bixbyite diindium trioxide, nearest-neighbor C_O–F_O pair, charge 0, spin 1/2, about C1 symmetry, nucleus: In with 5 O at 2.15 to 2.33 Å and 1 C at 2.21 Å, 2.21 Å from the atom with the most spin; r2SCAN on HSE06 geometries (remark: this charge is never the stable one; the isotropic part lacks core polarization); Fermi contact hyperfine parameter a of ¹¹⁵In -7.55 MHz; anisotropic ¹¹⁵In hyperfine interaction constant b (A∥ = a + 2b) 14.2 MHz
zinc-blende indium monophosphide [F4̄3m], Fe_In center, charge -1, spin 2, about D2d symmetry, nucleus: In with 4 P at 2.56 Å, 8.34 Å from the atom with the most spin, mean of 8 alike; PBEsol on HSE06 geometries (remark: a mean over unlike nuclei or directions; another electronic state than HSE06's; the isotropic part lacks core polarization); Fermi contact hyperfine parameter a of ¹¹⁵In 3.72 MHz; anisotropic ¹¹⁵In hyperfine interaction constant b (A∥ = a + 2b) 0.21 MHz
monoclinic HfO2 [P21/c], In on Hf's site next to Ta on Hf's site, charge -1, spin 1/2, about C1 symmetry, nucleus: In with 7 O at 2.11 to 2.41 Å, part of the defect, 3.27 Å from the atom with the most spin; r2SCAN on HSE06 geometries (remark: the isotropic part lacks core polarization); Fermi contact hyperfine parameter a of ¹¹⁵In 233 MHz; anisotropic ¹¹⁵In hyperfine interaction constant b (A∥ = a + 2b) 0.89 MHz